Simulation summary

MnH2 [I4/mmm], at 15 GPa by LDA (remark: not the ground state) => computed band gap 0.0 eV
MoIrAu [P21/m, #11] by HSE06 (remark: without LO-TO splitting) => highest phonon wavenumber at q = 0 (without LO–TO splitting) 213 1/cm